First-principles data

substitutional N on an O site with added H near the amorphous HfO2/amorphous In3GaZn2O8 interface, distance from interface 1 into the amorphous In3GaZn2O8: 2.6 Å by HISS (remark: one site in one model; shallow levels aren't counted; the passivant doesn't stay bonded at the defect; a nearby site is lower; a lower state of another sort isn't counted; includes a wider rearrangement of the stack; a more oxidized form may be more stable) -> stable charge with the Fermi level at the VBM of amorphous In3GaZn2O8 6 e, stable charge with the Fermi level at the CBM of amorphous In3GaZn2O8 0.00 e
N_O near the a-Al2O3/a-In3GaZn2O8 interface, 0.2 Å from interface 1 in a-Al2O3, coordinated by 3 Al by HSE06 (remark: one site in one model; shallow levels aren't counted) -> stable charge with the Fermi level at the VBM of amorphous In3GaZn2O8 2 e, stable charge with the Fermi level at the CBM of amorphous In3GaZn2O8 -1 e